Calculated properties

ZrRuF8 (C2/m)
functional: r2SCAN+rVV10
net magnetic moment: 0.00 μB/atom

Ti3NbP5 (P-3m1)
functional: r2SCAN+rVV10
net magnetic moment: 0.00 μB/atom

Ca3NiSi6 (R-3m)
functional: DFT (r2SCAN)
net magnetic moment: 0.00 μB/atom

Y2SbO5 (C2)
functional: r2SCAN+rVV10
net magnetic moment: 0.00 μB/atom

Co2Sc2Se5 (Cm)
functional: r2SCAN+rVV10
net magnetic moment: 0.00 μB/atom

CuNi2Te4 (Fd-3m)
functional: DFT (r2SCAN)
net magnetic moment: 0.00 μB/atom

Bi4PoTe4Se (P2/m)
functional: rev-vdW-DF2
net magnetic moment: 0.00 μB/atom

YRu3P4 (P21/c)
functional: r2SCAN+rVV10
net magnetic moment: 0.00 μB/atom

MgPtMoO6 (P21/m)
functional: DFT (r2SCAN)
net magnetic moment: 0.00 μB/atom

Mn7SiO16 (Immm)
functional: r2SCAN+U
remark: the magnetic order is undecided
net magnetic moment: 0.12 μB/atom

CoAl2Se4 (Fd-3m)
functional: r2SCAN+rVV10
net magnetic moment: 0.00 μB/atom

Cu2Zn2O3 (P63/mmc)
functional: DFT (r2SCAN)
remark: the magnetic order is undecided
net magnetic moment: 0.04 μB/atom